Simulation summary

When the band of the torsion of OH2 bonded to Al (mixed with the Al-O stretch of OH bonded to Al; bend of OH bonded to Al; one mode per cell) on AlN(0001), with OH on three in four of the top Al atoms and H2O on the rest (1.0 nm² cell) is calculated with r2SCAN+rVV10 (remark: the slab has an unscreened polarization field; noisy force constants), the share of the named motion in the band is 39 %.
When the band of the symmetric Al-O stretch of OH bonded to two Al (mixed with the skeletal bend at Al bonded to five O; one mode per cell) on a-Al₂O₃ with 7.2 surface OH sites per nm² (cell area 1.1 nm²) is calculated with r2SCAN+rVV10 (remark: one small patch, and a learned potential made the glass; less sure, as it couples to atoms that were held), the share of the named motion in the band is 42 %.
When the band of the twist of CH2 bonded to C and N (the higher in wavenumber of 2 such; 2 modes per cell) at the reacting site after the step O-H* + Hf(NEtMe)4 → O-Hf(NEtMe)3* + HNEtMe on 2×1-reconstructed (100) face of silicon with each row consisting of identically oriented OH–Si–Si–H dimers (cell area 1.2 nm²) is calculated with r2SCAN+rVV10 (remark: the product may have lower forms), the share of the named motion in the band is 60 %.
When the band of the wag of OH2 bonded to Ga (mixed with the bend of OH bonded to Ga; the lower in wavenumber of 2 such; one mode per cell) on OH/H₂O-terminated GaN(0001) (3:1 ratio, all surface Ga atoms capped) (cell area 1.0 nm²) is calculated with r2SCAN+rVV10 (remark: the slab has an unscreened polarization field), the share of the named motion in the band is 61 %.
We ran r2SCAN+rVV10 on the band of the skeletal bend at CH bonded to two C and Hf (the lower in wavenumber of 2 such; 2 modes per cell) at the reacting site after the step O-Hf(C5H5)(NMe2)2* → O-HfH(C5H5)(NMe2)* + MeN=CH2 (earlier: HfCp(NMe2)3 binds at O-H and loses NMe2 as HNMe2) on α-cristobalite SiO₂(101) surface with 4.9 single silanol groups per nm² (cell area 1.6 nm²) (remark: the product may have lower forms) and found that its share of the named motion in the band is 72 %.
We ran r2SCAN+rVV10 on the band of the bend of NH bonded to two Si (mixed with the antisymmetric Si-N stretch of NH bonded to two Si; one mode per cell) at the reacting site after the step N-H* + Hf(NEtMe)4 → N-Hf(NEtMe)3* + HNEtMe on β-Si3N4(0001) with 6.0 NH2 and 6.0 NH per nm² (1.5 nm² cell) (remark: the product may have lower forms) and found that its share of the named motion in the band is 74 %.
We ran r2SCAN+rVV10 on the band of the rock of SiH3 bonded to Si (2 modes per cell) at the reacting site after the step Si2H6(g) → Si2H5* + H* (at neighbouring atoms of two dimers in one row (bare Ge and bare Ge)) on clean 2×1-reconstructed Ge(001) surface (cell area 2.6 nm²) (remark: the product may have lower forms) and found that its share of the named motion in the band is 59 %.
We ran r2SCAN+rVV10 on the band of the bend of CH bonded to two C and Ru (mixed with the bend of NH bonded to C and Ru; the 3rd highest in wavenumber of 7 such; one mode per cell) at the reacting site after the step aniline → NHPh* + H* (aniline dissociates at a bond to H) on Ru(0001) (clean) (cell area 1.0 nm²) (remark: the product may have lower forms) and found that its share of the named motion in the band is 77 %.
We ran r2SCAN+rVV10 on the band of the bend of OH bonded to three Zn (mixed with the wag of OH2 bonded to Zn; the lower in wavenumber of 2 such; 4 modes per cell) on hydroxylated wurtzite ZnO(101̄0) slab bearing 3.0 terminal OH groups, 3.0 bridging OH groups and 3.0 H₂O molecules per square nanometer (cell area 1.3 nm²) and found that its share of the named motion in the band is 74 %.
When the band of the skeletal bend at Hf bonded to F and six O (mixed with the skeletal bend at W bonded to five F and two O; the 2nd highest in wavenumber of 4 such; one mode per cell) at the reacting site after the step O-H* + WF6 → O-WF5* + HF on hydroxylated monoclinic HfO₂(1̄11) with terminal and bridging OH densities of 2.3 and 2.3 nm⁻² respectively (cell area 1.3 nm²) is calculated with r2SCAN+rVV10 (remark: the product may have lower forms), the share of the named motion in the band is 48 %.
When the band of the bend of OH bonded to Si (mixed with the rock of NH2 bonded to Si; the 3rd highest in wavenumber of 3 such; one mode per cell) on a-Si₂N₂O surface (1.7 NH₂ nm⁻², 3.4 OH nm⁻², 3.4 NH nm⁻²) (cell area 1.2 nm²) is calculated with r2SCAN+rVV10 (remark: one small patch, and a learned potential made the glass), the share of the named motion in the band is 39 %.
When the band of the twist of CH2 bonded to C and S (mixed with the rock of CH3 bonded to C; one mode per cell) at the reacting site after the step EtSH → SEt* + H* (EtSH dissociates at a bond to H) on Mo(110) (clean) (cell area 1.1 nm²) is calculated with r2SCAN+rVV10 (remark: the product may have lower forms), the share of the named motion in the band is 51 %.